| compound | space group | theory | largest spin moment within a sphere [μB] |
|---|---|---|---|
| SrFe₂(SO₃)₄ | P2/m, #10 | r²SCAN+U | 4.02 |
| CsPt(SO₄)₂ | P1̄, #2 | r²SCAN | 0.36 |